First-principles data

Within rev-vdW-DF2, Sc3AlC [P63/mmc] (on the lattice of Sc3AlO) is found to have a N(E) within ~0.2 eV of EF of 0.382 states/eV per atom.

Within N12-SX, LaCoAl5 [P4/mmm] (pressure: 4.5 GPa) is found to have a N(E) within ~0.2 eV of EF of 0.205 states/eV per atom.

A15 V3Au [Pm-3n] (+1.6% biaxial strain in the (110) plane) was studied in DFT (r2SCAN), where its N(E) within ~0.2 eV of EF equals 1.626 states/eV per atom, its energy difference ΔE with respect to the unstrained lattice equals 6.710 meV per atom and its average of the two in-plane principal stresses (tension taken as positive) equals 4.719 GPa.

ScZn2 [P6/mmm] (-3% biaxial strain in the (0001) plane, other dimensions held) was studied in hybrid DFT (HSE06), where its N(E) within ~0.2 eV of EF equals 0.457 states/eV per atom, its mean Fermi velocity ⟨vF⟩ equals 6.418 10⁵ m/s, its energy difference ΔE with respect to the unstrained lattice equals 24.61 meV per atom and its average of the two in-plane principal stresses (tension taken as positive) equals -8.030 GPa.

TiAgZnSn [P4mm] was studied in LAK, where its N(E) within ~0.2 eV of EF equals 0.516 states/eV per atom and its mean Fermi velocity ⟨vF⟩ equals 3.653 10⁵ m/s.

CaSc2Au3 [P4/mmm] was studied in r2SCAN+rVV10, where its N(E) within ~0.2 eV of EF equals 0.612 states/eV per atom.

Within HISS, ZrPt2Cu [I4/mmm] is found to have a N(E) within ~0.2 eV of EF of 0.323 states/eV per atom and a mean Fermi velocity ⟨vF⟩ of 6.803 10⁵ m/s.

Within hybrid DFT (HSE06), BaGa3Sn [I4mm] is found to have a N(E) within ~0.2 eV of EF of 0.221 states/eV per atom.

MoCo2 [Cmcm] (pressure: 10 GPa) was studied in DFT (r2SCAN), where its N(E) within ~0.2 eV of EF equals 0.978 states/eV per atom.

Within TPSS, Pb3ZnSTe3 [R3m] (lattice fixed to that of Hg3ZnSTe3) is found to have a N(E) within ~0.2 eV of EF of 0.195 states/eV per atom.

Within DFT (r2SCAN), HfTaNbC2 [Imm2] (ε_biax = -2% in the (001) plane) is found to have a N(E) within ~0.2 eV of EF of 0.272 states/eV per atom, an energy difference ΔE with respect to the unstrained lattice of 19.38 meV per atom and an average of the two in-plane principal stresses (tension taken as positive) of -11.64 GPa.

CaMgPd2Si2 [P-3m1] (lattice fixed to that of CaMgPd2Ga2) was studied in MS2, where its N(E) within ~0.2 eV of EF equals 0.399 states/eV per atom.

Ti2RhPtAl2 [P-6m2] was studied in DFT (r2SCAN), where its N(E) within ~0.2 eV of EF equals 0.572 states/eV per atom.

Within hybrid DFT (HSE06), tungsten [Pm-3n] (uniaxially strained by +1% along [110]) is found to have a N(E) within ~0.2 eV of EF of 0.261 states/eV per atom, an energy difference ΔE with respect to the unstrained lattice of 1.569 meV per atom and an axial stress under uniaxial loading (tensile positive) of 3.203 GPa.

Within BLYP, CaCrMnP2 [I-4m2] (-3% biaxial strain in the (100) plane) is found to have a N(E) within ~0.2 eV of EF of 0.567 states/eV per atom, a spin polarisation near the Fermi level of 2.93 % and a maximum local spin moment of 1.575 μB.

Within DFT (PBEsol), Sn8PbSi [I-4] is found to have a N(E) within ~0.2 eV of EF of 0.065 states/eV per atom, a GH of 22.17 GPa, an aggregate Young's modulus Y (VRH) of 56.75 GPa, a second-order elastic constant C11 of 68.11 GPa, a second-order elastic constant C12 of 28.27 GPa and a second-order elastic constant C13 of 32.52 GPa.

Ta3Ir2NiZnAl2 [Amm2] was studied in DFT-LDA, where its N(E) within ~0.2 eV of EF equals 0.339 states/eV per atom.

TaAgAl [Imma] was studied in DFT-LDA, where its N(E) within ~0.2 eV of EF equals 0.523 states/eV per atom.

Within hybrid DFT (HSE06), PtPd2Au [P4/mmm] is found to have a N(E) within ~0.2 eV of EF of 0.702 states/eV per atom and a mean Fermi velocity ⟨vF⟩ of 4.968 10⁵ m/s.

Within WC, MnFeB2 [Amm2] is found to have a N(E) within ~0.2 eV of EF of 0.572 states/eV per atom, a mean Fermi velocity ⟨vF⟩ of 3.089 10⁵ m/s, a spin polarisation near the Fermi level of -20.93 % and a maximum local spin moment of 1.888 μB.

Within WC, CaAg2Ga3 [P6/mmm] is found to have a N(E) within ~0.2 eV of EF of 0.271 states/eV per atom.

Within DFT-LDA, NiSnTe2 [R-3m] is found to have a N(E) within ~0.2 eV of EF of 0.687 states/eV per atom and a mean Fermi velocity ⟨vF⟩ of 6.660 10⁵ m/s.

Within DFT (PBEsol), Nb2BSb [P63/mmc] (on the lattice of Nb2BAs) is found to have a N(E) within ~0.2 eV of EF of 0.307 states/eV per atom.

Ti4ZnC2Sb [P-6m2] (lattice fixed to that of Ti4AuC2Sb) was studied in vdW-DF2, where its N(E) within ~0.2 eV of EF equals 0.675 states/eV per atom.

Within r2SCAN+SOC, Ti4TaV3Mn2 [Amm2] is found to have a N(E) within ~0.2 eV of EF of 1.258 states/eV per atom.

Within DFT (PBEsol), MgHfZn2 [Fm-3m] (on the lattice of MgTiZn2) is found to have a N(E) within ~0.2 eV of EF of 0.261 states/eV per atom, a mean Fermi velocity ⟨vF⟩ of 6.263 10⁵ m/s, a ħω_p (directional average) of 4.479 eV and a product of resistivity and electron mean free path, averaged over directions of 17.91 10⁻¹⁶ Ω m².

Within DFT (PBEsol), Ta2GaC MAX phase [P6_3/mmc] (ε_biax = +2.4% in the (0001) plane) is found to have a N(E) within ~0.2 eV of EF of 0.413 states/eV per atom, an energy difference ΔE with respect to the unstrained lattice of 15.28 meV per atom and an average of the two in-plane principal stresses (tension taken as positive) of 7.017 GPa.

Within DFT (PBEsol), YAlGe [Cmcm] is found to have a N(E) within ~0.2 eV of EF of 0.283 states/eV per atom, a ħω_p (directional average) of 3.534 eV and a product of resistivity and electron mean free path, averaged over directions of 25.56 10⁻¹⁶ Ω m².

Within LDA (VWN), LaSc2Si3 [P4/mmm] (on the lattice of LaSc2Al3) is found to have a N(E) within ~0.2 eV of EF of 0.986 states/eV per atom.

Sb4GaNAs4 [I-4] (lattice fixed to that of In4GaNAs4) was studied in WC, where its N(E) within ~0.2 eV of EF equals 0.439 states/eV per atom.

Within vdW-DF3-opt2, LaIr2Al2 [I4/mmm] (on the lattice of LaIr2Ga2) is found to have a N(E) within ~0.2 eV of EF of 0.510 states/eV per atom.

Zr5Co [P4/mmm] ([100]–[001] shear strain: +1.5%) was studied in rMS-RPBEl, where its N(E) within ~0.2 eV of EF equals 1.124 states/eV per atom.